DFT results

compound, method, remark, result
single Se atom on free-standing 1L h-BN with a four-atom vacancy of one N plus its three first neighbours, r²SCAN+rVV10, barely checked against measurements; bonds of the sheet break open, "change in adsorption energy from the pristine sheet to the deepest site, negative if more strongly bound -5.60 eV"
one In atom on free-standing monolayer 1T-SnS2 with one S vacancy in the upper face, RPBE on r²SCAN+rVV10 geometries, the same calculation in r2SCAN+rVV10 missed its lab check, lowest-energy-site energy with respect to an adatom on the pristine monolayer -0.30 eV
one F atom on a free-standing trigonal-prismatic (1H) MoS2 monolayer with one upper-plane S atom exchanged for O, RPBE-D3(0) on r²SCAN+rVV10 geometries, barely checked against measurements, "change in adsorption energy from the pristine sheet to the deepest site, negative if more strongly bound 0.00 eV"